[r²SCAN+rVV10] CsInSnBr6 [P312]: calculated smallest direct gap including spin–orbit coupling (SOC) = 2.54 eV
[DFT (r2SCAN)] ILi2O6Sc [No. 146]: calculated smallest direct gap including spin–orbit coupling (SOC) = 3.71 eV
[r²SCAN+rVV10] CaSb2Sr2 [No. 164]: calculated smallest direct gap including spin–orbit coupling (SOC) = 1.07 eV
[r²SCAN+rVV10] Cl6SnZr [No. 148]: calculated smallest direct gap including spin–orbit coupling (SOC) = 2.50 eV
[r²SCAN+rVV10] Ca6CeTe8 [No. 225]: calculated smallest direct gap including spin–orbit coupling (SOC) = 0.53 eV
[r²SCAN+rVV10] Ag3PaPb2Se6 [No. 12]: calculated smallest direct gap including spin–orbit coupling (SOC) = 0.83 eV
[r²SCAN+rVV10] Cs2Mg2Te3 [C2/m]: calculated smallest direct gap including spin–orbit coupling (SOC) = 2.16 eV
[r²SCAN+rVV10] C2H7IN6 [Pna21]: calculated smallest direct gap including spin–orbit coupling (SOC) = 3.05 eV
[DFT (r2SCAN)] AcKO3Pd [No. 12]: calculated smallest direct gap including spin–orbit coupling (SOC) = 1.08 eV
[DFT (r2SCAN)] O13Pb6Sb2 [No. 44]: calculated smallest direct gap including spin–orbit coupling (SOC) = 1.68 eV
[r²SCAN+rVV10] HgLaRbTe3 [No. 63]: calculated smallest direct gap including spin–orbit coupling (SOC) = 1.16 eV
[r²SCAN+rVV10] Cl6PbScTl [No. 163]: calculated smallest direct gap including spin–orbit coupling (SOC) = 3.47 eV
[DFT (r2SCAN)] As4OsSi4 [No. 1]: calculated smallest direct gap including spin–orbit coupling (SOC) = 1.73 eV
[DFT (r2SCAN)] CsTlCeF6 [P312]: calculated smallest direct gap including spin–orbit coupling (SOC) = 2.29 eV
[r²SCAN+rVV10] HfRbS3Tl [No. 11]: calculated smallest direct gap including spin–orbit coupling (SOC) = 1.59 eV
[r²SCAN+rVV10] Au2BaGeS2Se2 [No. 5]: calculated smallest direct gap including spin–orbit coupling (SOC) = 0.91 eV